Simulation summary

* monoclinic AlNaO8Ti3 (Cm, No. 8): r²SCAN with the gap of HSE06, with independent particles maximum principal long-wavelength index of refraction 2.15, Wemple–DiDomenico oscillator energy 7.7 eV
* monoclinic GaTe (C2/m): r²SCAN+rVV10 with the gap of HSE06, with independent particles maximum principal long-wavelength index of refraction 3.02, Wemple–DiDomenico oscillator energy 4.5 eV
* tetragonal Ba3O5Si (I4/mcm, No. 140): r²SCAN with the gap of HSE06, with independent particles maximum principal long-wavelength index of refraction 1.85, Wemple–DiDomenico oscillator energy 10.7 eV
* NaZn2GaTe4 (I-42m): r²SCAN with the gap of HSE06, with independent particles maximum principal long-wavelength index of refraction 2.65, Wemple–DiDomenico oscillator energy 4.4 eV